Compound	Case	Theory	Remark	First-neighbour distance of the Li atom [Å]
one extra Li atom in phosphosilicate glass whose P:Si atomic ratio is 1:8	q = +1, average of the lowest-energy sites of the cells	DFT-r2SCAN	this method missed its lab check; the glass is a bond-switching model	1.82
an extra Li atom in hydrogenated amorphous silicon nitride (SiN:H) with 20% H	charge +1, mean over cells' lowest sites	DFT-r2SCAN	this method missed its lab check; the glass is a bond-switching model	1.97